DFT results

Compound & Symmetry & Case & Functional & Result \\
\hline
K2MgSb & P4/nmm, tetragonal & wavelength: 555, thickness: 200 & PBEsol, for the best-conducting or the mean polarisation & lowest plasmon energy for the most conductive or the average polarisation 0.94 eV; interband onset energy (interband ε₂ = 1, best-conducting or average polarisation) 0.89 eV \\
Hf3C2N & P-3m1, trigonal & spin-orbit: if heavy & the Boltzmann equation for a metal (on r2SCAN's electron-phonon coupling, with PBEsol's spin-orbit correction) & intrinsic (phonon-limited) resistivity ρ at 300 K 10.44 μΩ-cm; r2SCAN electron-phonon resistivity at 300 K in the lowest-resistivity direction, including any SOC correction 8.92 μΩ-cm; resistivity anisotropy ρ_max/ρ_min (r2SCAN, with any spin-orbit correction) 1.78; electron λ_mfp (300 K, r2SCAN, any SOC correction applied) 16.0 nm; electron transport relaxation time τ_tr at 300 K (Drude model, r2SCAN, incl. any SOC correction) 15.8 fs; 300 K resistivity of 8-nm-wide square nanowires from r2SCAN, corrected for spin-orbit interaction where applicable 26.2 μΩ-cm \\
CdAsP(211) surface & I2_12_12_1, orthorhombic & - & r2SCAN+rVV10 & surface formation energy 0.7 J/m2 \\
Rb4CaP & P4/nmm, tetragonal & - & r2SCAN & calculated density 1.86 g/cm3; energy of cohesion 1.86 eV atom⁻¹ \\